Ca2NCl in R-3m (ion: Cl, by: vacancy, directions: 1) was studied in a search for hops corrected in HSE06 (with a learned potential, which alone relaxed some or all structures), where its migration barrier for Cl by vacancies along the easiest path, by HSE06 equals 0.95 eV.